DFT results

Within PBEsol, the (11-20) surface of TiO2 in P6222 (6.7 Å film) is found to have an electron affinity of 4.11 eV. Experimentally, TiO2 (phase not stated) has an electron affinity of 4.1 eV (from conduction band minimum versus vacuum). Within PBE+D3(BJ), a sheet of rhombohedral ordered In0.5Ga0.5S in R3m (layer number N = 1) (remark: doubtful) is found to have an electron affinity of 4.54 eV.